First-principles data

- 3C-SiC [No. 216], gold-on-silicon substitution, total magnetic moment 3 μB for q = 0 and 2 μB for q = -1: HISS (remark: the spin is unsure; such barriers missed their lab check, and real ones can be far lower) Marcus barrier for conduction-band electron capture by the 0 charge state 0.26 eV
- silicon dangling bond with two Si neighbors and one O neighbor, near the interface between Si(001) and HfO$_{2}$, 0.6 Å into the Si from interface 2, the lower (001) face of Si against HfO2, total charge 0, reaction: among the atoms of Si• + HF, a step that breaks Hf-F and O-Hf and forms Si-F: r2SCAN (remark: one path at one site in one model; a more direct path may be much lower; not checked against measurements) E$_{TS}$ − E(DB⁰) − E(HF, gas) -0.13 eV
- the reaction Cu(CH3C(CH2)CH3)* → Cu* + CH3C(CH2)CH3* on Al/Cu-terminated η2-CuAl(001) (axes b < c < a): harmonic transition-state theory on optB88-vdW//rev-vdW-DF2 (remark: the same calculation in rev-vdW-DF2 missed its lab check on barriers) log10 of the rate constant of the forward reaction in s⁻¹ at 200 °C 3.4, log10 of the rate constant of the forward reaction in s⁻¹ at 300 °C 5.1, log10 of the rate constant of the forward reaction in s⁻¹ at 400 °C 6.3, log10 of the backward rate constant in site⁻¹ s⁻¹ at 300 °C and unit coverages 4.2
- one adsorbed Pt atom on a (100)-oriented Cu substrate compressed by 1.5% along both in-plane directions: RPBE (remark: not checked against measurements) lowest hopping diffusion barrier 0.868 eV, adatom–surface atom exchange barrier, E$_{ex}$ 0.854 eV
- α-Al$_{2}$O$_{3}$, lithium-on-aluminum substitution, total magnetic moment 1 μB for q = +1 and 0 μB for q = 0: HISS (remark: such values missed their lab check) vertical emission energy for radiative electron capture at charge state +1 6.42 eV, vertical absorption energy for exciting a valence band electron to the defect at charge +1 3.03 eV
- the reaction Zr(MeCp)* → Zr(cyclo[C(CH3)CHCCHCH])* + H* on Al-terminated D023-ZrAl3(110): r²SCAN+rVV10//rev-vdW-DF2 (remark: the same calculation in rev-vdW-DF2 missed its lab check) reaction barrier measured from the adsorbed reactant 1.85 eV
- non-crystalline In-Ga oxide of metal composition In:Ga = 1:2, In atom (bonded to 5 O; 3.03 Å from the defect) at an O vacancy with one H 4.3 Å away (charge +1; as H on metal; the missing O was bonded to 1 In and 2 Ga; the metals nearest to the vacant site are Ga at 1.9 Å, In at 2.0 Å, Ga at 2.3 Å, In at 2.9 Å and Ga at 3.5 Å): r2SCAN (remark: not checked against measurements; a learned potential made the glass; without the cell's charged background, about 0.2 eV higher per unit of positive charge; with the core hole its sign may differ) initial-state In 1s core-level binding energy shift relative to the In average in the defect-free film 0.46 eV, In 1s BE shift (initial state only, same atom, defective minus pristine) 0.45 eV
- aq. Cl$_{2}$ oxidation of Ga(OH)$_{2}$(H$_{2}$O)-AsH$_{2}$ (Ga-As bond, GaAs cluster model), multistep oxidation in 1 M etchant with 3 extra explicit solvent waters: r²SCAN-D4/SMD//B3LYP-D4 (remark: this method missed its lab check; the change with temperature is unreliable; rough, as its top isn't a saddle; the metal has fewer neighbors than in many solids, so may react far more easily than its film; the metal may hold too few waters; ωB97M-V's barriers on metals are below measured ones) log10 of the pseudo-first-order Eyring rate constant per bond in s⁻¹ at 80 °C and 1 mol/L etchant 9.1